Calculated properties

1. hydroxylated monoclinic HfO2(-111), with 2.3 terminal OH, 2.3 bridging OH and 2.3 H2O per nm², surface O atom (bonded to H and 3 Hf; donating an H bond to O; 1.5 Å below the adsorbate-free surface's top heavy atom) beside reacted acetylacetone (enol) (split into C5H7O2 (on Hf) and H (on O)), coverage 0.76 per nm²: r2SCAN+rVV10 (remark: other products may be lower) r(O-H) 0.99 Å, shortest O–Hf bond 2.24 Å, longest O–Hf bond length 2.37 Å, r(H···O) as hydrogen-bond donor 1.83 Å
2. gaseous cyclohexene: G0W0@ωB97X-D3(BJ)//ωB97X-D3(BJ) IE of occupied level 7, numbered from the top with degenerate levels merged 14.1 eV, IE of occupied level 8, numbered from the top with degenerate levels merged 14.7 eV, IE of occupied level 9, numbered from the top with degenerate levels merged 15.4 eV, IE of occupied level 10, numbered from the top with degenerate levels merged 16.7 eV, IE of occupied level 11, numbered from the top with degenerate levels merged 17.3 eV, IE of occupied level 12, numbered from the top with degenerate levels merged 19.7 eV
3. AlAs (space group F-43m), interstitial Zn at the core of the 30° Shockley partial dislocation with Al core atoms, Burgers vector 1/6⟨112⟩, line along ⟨110⟩, glide plane (111), core structure: glide set, with its core atoms paired along the line, one defect per 16.1 Å of line: HSE06 on r2SCAN geometries (remark: not checked against measurements) most stable charge state at the dislocation core with the Fermi level at mid-gap 2 e, thermodynamically stable defect charge state in bulk, midgap Fermi level 2 e, (+2/0) transition level above the bulk valence band maximum for the defect in bulk material 1.34 eV
4. diffusion of the pair of substitutional W and a vacancy on Al sites along the Σ3 (112)[1-10] symmetric tilt grain boundary in L12 Al3Sc: RPBE (remark: not checked against measurements) defect segregation energy with respect to bulk Al3Sc (negative = bound) -0.99 eV
5. HfZrO4 (space group Pc), interstitial O next to interstitial O, polar orthorhombic phase, Hf and Zr in alternate (001) planes, charge +2, at a 3-fold site of O, C1 symmetry, local vibrational mode: the highest of 3, mainly a stretch of O-O: r²SCAN (remark: its lab check passed, but had no case like this; the structure may be metastable in r2SCAN) harmonic wave-number shift on replacing ¹⁶O by ¹⁸O at a nearby O and at the O with the shortest nearest-neighbour distance of the defect's 3 -28.8 cm-1, isotopic shift in harmonic frequency on substituting ¹⁸O for ¹⁶O at a site 1.46 Å from the defect's O -22.8 cm-1
6. CuAu-I ordered InGaAs2 (space group P-4m2), C on As's site next to Sn on In's site, In and Ga in alternate (001) planes (the real alloy is mostly random), charge 0, Cs symmetry, local vibrational mode: the 3rd highest of 3, mainly a stretch of In-C: PBEsol at r2SCAN's lattice vibrational wavenumber in the harmonic approximation using a cell with 64 sites and a single k point 475 cm-1
7. tetragonal rutile SnO2, Fe substitutional on Sn, total magnetic moment 3 μB for q = +1 and 4 μB for q = 0: HISS (remark: a lower electronic state was found; from an extrapolated curve; such barriers missed their lab check, and real ones can be far lower) classical barrier for electron capture at charge state +1 (configuration-coordinate diagram) 1.22 eV
8. Si(100)-(2×1), with one OH and one H on each dimer, and every OH on the same side of the row, O atom (in C4H12O4Ti; bonded to C and Ti, and to Si of the surface) of reacted Ti(OMe)4 (turned into C4H13O5Ti (with OH from the slab, on Si)), coverage 0.85 per nm²: PBEsol ΔSCF on r2SCAN+rVV10 geometries (remark: not checked against measurements; the surface is metastable, as it has a lower form; other products may be lower) core-level O 1s binding-energy shift (relative to O bonded to C and Ti in gaseous Ti(OMe)4) 0.04 eV